{"formula": "Zn7Sn8BiAs16", "sg": "I-4", "case": "(001) surface", "xc": "r²SCAN", "surface energy σ [J/m^2]": 0.53}
{"formula": "YGe64", "sg": "P-43m", "case": "(110) surface", "xc": "r²SCAN", "surface energy σ [J/m^2]": 0.95}
{"formula": "Cd1 Ga1 Sm1", "sg": "P-62m, hexagonal", "case": "(11-20) surface plane", "xc": "r²SCAN", "surface energy σ [J/m^2]": 1.22}
{"formula": "BaIrAl3", "sg": "Imma", "case": "(010) surface", "xc": "r2SCAN+rVV10", "surface energy σ [J/m^2]": 1.24}
{"formula": "Ga3 Ho1 Ru1", "sg": "Pm-3m, cubic", "case": "(110) surface plane", "xc": "GGA-PBEsol", "surface energy σ [J/m^2]": 1.56}
{"formula": "Ga2 Li1 Pd1", "sg": "Fm-3m, cubic", "case": "(221) surface plane", "xc": "r²SCAN", "remark": "perhaps lowered by a distortion", "surface energy σ [J/m^2]": 0.84}
{"formula": "Ni1 Y1 Zn1", "sg": "Pnma, orthorhombic", "case": "(112) surface plane, spin-restricted", "xc": "r²SCAN", "surface energy σ [J/m^2]": 1.37}
{"formula": "double perovskite La2MgGeO6", "case": "(11-20) surface plane", "xc": "r2SCAN+rVV10", "surface energy σ [J/m^2]": 1.48}
{"formula": "Hf1 N4 Zr2", "sg": "Pnma, orthorhombic", "case": "(100) surface plane", "xc": "r²SCAN", "surface energy σ [J/m^2]": 1.59}
{"formula": "Li3CuAg4", "sg": "I4/mmm", "case": "(101) surface", "xc": "r²SCAN", "surface energy σ [J/m^2]": 0.82}
{"formula": "N1 O1 Zr3", "sg": "C2/m, monoclinic", "case": "(10-1) surface plane", "xc": "r²SCAN", "surface energy σ [J/m^2]": 1.46}
{"formula": "B4 Gd1 Mo1", "sg": "Pbam, orthorhombic", "case": "(211) surface plane", "xc": "r²SCAN", "surface energy σ [J/m^2]": 2.46}
{"formula": "B2 Fe1 Rh1 Ru4 Ti2", "sg": "P2/m, monoclinic", "case": "(001) surface plane", "xc": "r²SCAN", "surface energy σ [J/m^2]": 2.65}
{"formula": "Co24 Ir7 Ni1 Sc16", "sg": "C2/m, monoclinic", "case": "(100) surface plane", "xc": "r²SCAN", "surface energy σ [J/m^2]": 2.09}
{"formula": "calcium ferrite-type SrIn2O4", "case": "(100) surface plane", "xc": "r2SCAN+rVV10", "surface energy σ [J/m^2]": 1.43}
{"formula": "tetragonal TmAgTe2", "case": "(100) surface plane", "xc": "r2SCAN+rVV10", "surface energy σ [J/m^2]": 0.63}
{"formula": "Cs3HTe2", "sg": "P21/c", "case": "(010) surface", "xc": "r2SCAN+rVV10", "surface energy σ [J/m^2]": 0.22}
{"formula": "eta-Ta2N3", "sg": "Pnma", "case": "(100) surface", "xc": "GGA-PBEsol", "surface energy σ [J/m^2]": 2.03}
{"formula": "B2 Be1 Ir5 Sc2", "sg": "P4/mbm, tetragonal", "case": "(211) surface plane", "xc": "r²SCAN", "surface energy σ [J/m^2]": 2.59}
{"formula": "Ge1 H1 La1 Ni1", "sg": "P4/nmm, tetragonal", "case": "(001) surface plane, spin-restricted", "xc": "r²SCAN", "surface energy σ [J/m^2]": 1.08}
{"formula": "Ge1 Mg2 N4 Si1", "sg": "Pmn21, orthorhombic", "case": "(110) surface plane", "xc": "r²SCAN", "surface energy σ [J/m^2]": 1.71}
{"formula": "Cu2CdSiTeSe3", "sg": "Cm", "case": "(010) surface", "xc": "r2SCAN+rVV10", "surface energy σ [J/m^2]": 0.64}
{"formula": "As2 Se2 Te1", "sg": "C2/m, monoclinic", "case": "(101) surface plane", "xc": "r2SCAN+rVV10", "surface energy σ [J/m^2]": 0.24}
{"formula": "Hf1 Ni4 P2", "sg": "P42/mnm, tetragonal", "case": "(221) surface plane, spin-restricted", "xc": "r²SCAN", "surface energy σ [J/m^2]": 1.88}